Calculated properties

Ni2CuIn2 (space group P-3m1), (10-10) surface, 14.3 Å film; PBEsol; density of states within about 0.2 eV of the Fermi energy 0.585 states/eV per atom
HfTiS2Se2 (space group No. 10); rev-vdW-DF2; density of states within about 0.2 eV of the Fermi energy 0.153 states/eV per atom
Ir3Pt (space group No. 123), (1 1 0) facet, film thickness 5.8 Å; r²SCAN+SOC; density of states within about 0.2 eV of the Fermi energy 1.220 states/eV per atom
RhPt2Sn4 (space group No. 166), (10-11) facet, film thickness 3.6 Å; r²SCAN+SOC (remark: doubtful: the k-mesh, or the interpolation on it, may be too coarse); density of states within about 0.2 eV of the Fermi energy 0.564 states/eV per atom
α-NaHg, (0 0 1) facet, film thickness 10.3 Å; r²SCAN+D4; density of states within about 0.2 eV of the Fermi energy 0.354 states/eV per atom
PdIn2 (space group No. 225), (1 1 1) facet, film thickness 11.0 Å; r²SCAN (remark: doubtful); density of states within about 0.2 eV of the Fermi energy 0.575 states/eV per atom
VPdS2 (space group No. 187), (11-20) facet, film thickness 9.2 Å; r²SCAN+SOC; density of states within about 0.2 eV of the Fermi energy 0.569 states/eV per atom
Sc5RhGa4 (space group No. 123); LDA (remark: doubtful); density of states within about 0.2 eV of the Fermi energy 0.470 states/eV per atom
Mn2Ge, thin (10-10)-oriented layer, thickness of about 14 Å, with substitution of the outermost Mn by Fe; r²SCAN; density of states within about 0.2 eV of the Fermi energy 0.517 states/eV per atom; spin polarization around the Fermi energy -16.34 %; highest spin moment of any atom 3.482 μ_B
V2Ni3 (space group No. 63), (1 0 0) facet, film thickness 12.6 Å; PBEsol; density of states within about 0.2 eV of the Fermi energy 1.107 states/eV per atom; spin polarization around the Fermi energy -4.31 %; highest spin moment of any atom 0.805 μ_B
Zr6NbRh5 (space group No. 71), (0 0 1) facet, film thickness 6.9 Å; r²SCAN+SOC; density of states within about 0.2 eV of the Fermi energy 0.900 states/eV per atom
Ti4GeC2Bi (space group No. 187), (11-20) facet, film thickness 4.7 Å; PBEsol; density of states within about 0.2 eV of the Fermi energy 0.581 states/eV per atom
FeCoNi, thin (001)-oriented layer, slab thickness of about 11 Å, indexed in the ordered cell, Fe atoms nearest the surface replaced with Al; PBEsol (remark: doubtful); density of states within about 0.2 eV of the Fermi energy 1.065 states/eV per atom
Ta5Mo (space group No. 12), (1 0 0) facet, film thickness 19.6 Å; MVS; density of states within about 0.2 eV of the Fermi energy 0.793 states/eV per atom
Co2PdSi2 (space group P4/mbm), (100) surface, 6.6 Å film; r²SCAN; density of states within about 0.2 eV of the Fermi energy 0.527 states/eV per atom; spin polarization around the Fermi energy -0.51 %; highest spin moment of any atom 1.532 μ_B
Mn2Ga2Si (space group No. 164), (0001) facet, film thickness 5.0 Å; HSE06 (remark: doubtful); density of states within about 0.2 eV of the Fermi energy 0.408 states/eV per atom; spin polarization around the Fermi energy -28.57 %